First-principles data

compound, system, method, remark, result
gas-phase reaction [RhCl(CO)2]2 → 2 RhCl(CO)2, -, CCSD(T)//PBE0-D3(BJ), not checked against measurements, ΔH_diss(298 K) 252.6 kJ/mol
gas-phase reaction [WH5]2 → 2 WH5, -, r2SCAN-D4//PBE0-D3(BJ), not checked against measurements, ΔH_diss(298 K) 376.7 kJ/mol
the gas-phase reaction [CdH2]2 → 2 CdH2, -, r2SCAN-D4//PBE0-D3(BJ), not checked against measurements; the dimer is a loose pair, ΔH_diss(298 K) 30.2 kJ/mol
gas-phase reaction [V(iPr)4]2 → 2 V(iPr)4, -, PBE0-D3(BJ), not checked against measurements; a ground state's spin is unsure; the dimer is a loose pair, ΔH_diss(298 K) 17.3 kJ/mol; molar reaction entropy Δ_rS_m at 298 K and 1 bar 186 J/(mol K)
the gas-phase reaction [LiI]2 → 2 LiI, -, ωB97M-V//PBE0-D3(BJ), -, ΔH_diss(298 K) 184.9 kJ/mol; ΔG_r at 298 K and 1 bar 146 kJ/mol; ΔG_r at 500 K and 1 bar 119 kJ/mol; ΔG_r at 700 K and 1 bar 92 kJ/mol
gas-phase reaction [SrI2]2 → 2 SrI2, -, ωB97M-V//PBE0-D3(BJ), not checked against measurements, ΔH_diss(298 K) 211.2 kJ/mol; ΔG_r at 298 K and 1 bar 158 kJ/mol; ΔG_r at 500 K and 1 bar 119 kJ/mol; ΔG_r at 700 K and 1 bar 81 kJ/mol
the gas-phase reaction [GaCl2(OiPr)]2 → 2 GaCl2(OiPr), -, PBE0-D3(BJ), not checked against measurements, ΔH_diss(298 K) 232.2 kJ/mol; molar reaction entropy Δ_rS_m at 298 K and 1 bar 228 J/(mol K)
the gas-phase reaction [GaH2(SH)]2 → 2 GaH2(SH), -, CCSD(T)//PBE0-D3(BJ), not checked against measurements, ΔH_diss(298 K) 122.2 kJ/mol
gas-phase reaction [ZnF2]2 → 2 ZnF2, -, ωB97M-V//PBE0-D3(BJ), not checked against measurements, ΔH_diss(298 K) 125.4 kJ/mol; ΔG_r at 298 K and 1 bar 87 kJ/mol; ΔG_r at 500 K and 1 bar 58 kJ/mol; ΔG_r at 700 K and 1 bar 30 kJ/mol
gas-phase reaction Al2(CH3)4Cl2 → 2 Al(CH3)2Cl, -, rev-vdW-DF2//PBE0-D3(BJ), not checked against measurements, dissociation enthalpy ΔH_diss at 298 K 118.1 kJ/mol
gas-phase reaction [ZnBr2]2 → 2 ZnBr2, -, ωB97M-V//PBE0-D3(BJ), not checked against measurements, ΔH_diss(298 K) 81.2 kJ/mol; ΔG_r at 298 K and 1 bar 41 kJ/mol; ΔG_r at 500 K and 1 bar 11 kJ/mol; ΔG_r at 700 K and 1 bar -18 kJ/mol
gas-phase reaction [AlF3]2 → 2 AlF3, -, CCSD(T)//PBE0-D3(BJ), -, ΔH_diss(298 K) 207.6 kJ/mol
gas-phase reaction [AlMe2(OAc)]2 → 2 AlMe2(OAc), -, ωB97M-V//PBE0-D3(BJ), not checked against measurements, ΔH_diss(298 K) 120.5 kJ/mol; ΔG_r at 298 K and 1 bar 67 kJ/mol; ΔG_r at 500 K and 1 bar 28 kJ/mol; ΔG_r at 700 K and 1 bar -11 kJ/mol
gas-phase reaction [GaH2(OtBu)]2 → 2 GaH2(OtBu), -, r2SCAN-D4//PBE0-D3(BJ), not checked against measurements, ΔH_diss(298 K) 198.9 kJ/mol
gas-phase reaction Sc2Cp4Cl2 → 2 ScCp2Cl, -, ωB97M(2)//PBE0-D3(BJ), not checked against measurements, dissociation enthalpy ΔH_diss at 298 K 170.6 kJ/mol
gas-phase reaction [BMeCl2]2 → 2 BMeCl2, -, PBE0-D3(BJ), not checked against measurements; the dimer is a loose pair, ΔH_diss(298 K) 11.1 kJ/mol; molar reaction entropy Δ_rS_m at 298 K and 1 bar 139 J/(mol K)
gas-phase reaction [Zn(Me-amd)2]2 → 2 Zn(Me-amd)2, "Me-amd: N,N'-dimethylacetamidinato", r2SCAN-D4//PBE0-D3(BJ), not checked against measurements, ΔH_diss(298 K) 141.0 kJ/mol
gas-phase reaction [LaH3]2 → 2 LaH3, -, CCSD(T)//PBE0-D3(BJ), not checked against measurements, ΔH_diss(298 K) 298.5 kJ/mol
gas-phase reaction [Cu(NEtMe)]2 → 2 Cu(NEtMe), -, r2SCAN-D4//PBE0-D3(BJ), not checked against measurements, ΔH_diss(298 K) 251.5 kJ/mol
the gas-phase reaction [SnCl4]2 → 2 SnCl4, -, ωB97M-V//PBE0-D3(BJ), the dimer is a loose pair, ΔH_diss(298 K) 15.7 kJ/mol; ΔG_r at 298 K and 1 bar -24 kJ/mol; ΔG_r at 500 K and 1 bar -56 kJ/mol; ΔG_r at 700 K and 1 bar -89 kJ/mol
gas-phase reaction Sc2Cl6 → 2 ScCl3, -, CCSD(T)//PBE0-D3(BJ), not checked against measurements, dissociation enthalpy ΔH_diss at 298 K 214.5 kJ/mol
gas-phase reaction [Zn(OSiMe3)2]2 → 2 Zn(OSiMe3)2, -, PBE0-D3(BJ), not checked against measurements, ΔH_diss(298 K) 165.8 kJ/mol; molar reaction entropy Δ_rS_m at 298 K and 1 bar 233 J/(mol K)
gas-phase reaction [BH2Et]2 → 2 BH2Et, -, CCSD(T)//PBE0-D3(BJ), not checked against measurements, ΔH_diss(298 K) 132.4 kJ/mol
gas-phase reaction Cu4I4 → 4 CuI, -, rev-vdW-DF2//PBE0-D3(BJ), not checked against measurements, dissociation enthalpy ΔH_diss at 298 K 683.8 kJ/mol
the gas-phase reaction [Hf(SH)4]2 → 2 Hf(SH)4, -, CCSD(T)//PBE0-D3(BJ), not checked against measurements, ΔH_diss(298 K) 142.0 kJ/mol
the gas-phase reaction [Sn(OH)2]2 → 2 Sn(OH)2, -, ωB97M(2)//PBE0-D3(BJ), not checked against measurements, ΔH_diss(298 K) 153.6 kJ/mol
gas-phase reaction [Sb(OH)3]2 → 2 Sb(OH)3, -, CCSD(T)//PBE0-D3(BJ), not checked against measurements, ΔH_diss(298 K) 68.8 kJ/mol
gas-phase reaction [BH2(OMe)]2 → 2 BH2(OMe), -, r2SCAN-D4//PBE0-D3(BJ), not checked against measurements, ΔH_diss(298 K) 46.6 kJ/mol
gas-phase reaction [InMe2Br]2 → 2 InMe2Br, -, ωB97M-V//PBE0-D3(BJ), -, ΔH_diss(298 K) 124.6 kJ/mol; ΔG_r at 298 K and 1 bar 70 kJ/mol; ΔG_r at 500 K and 1 bar 31 kJ/mol; ΔG_r at 700 K and 1 bar -9 kJ/mol
gas-phase reaction [Zr(vinyl)4]2 → 2 Zr(vinyl)4, -, r2SCAN-D4//PBE0-D3(BJ), not checked against measurements, ΔH_diss(298 K) 53.5 kJ/mol
gas-phase reaction [Ta(OEt)5]2 → 2 Ta(OEt)5, -, ωB97M-V//PBE0-D3(BJ), not checked against measurements, ΔH_diss(298 K) 175.7 kJ/mol; ΔG_r at 298 K and 1 bar 102 kJ/mol; ΔG_r at 500 K and 1 bar 52 kJ/mol; ΔG_r at 700 K and 1 bar 4 kJ/mol
gas-phase reaction [LiH]2 → 2 LiH, -, ωB97M(2)//PBE0-D3(BJ), not checked against measurements, ΔH_diss(298 K) 195.7 kJ/mol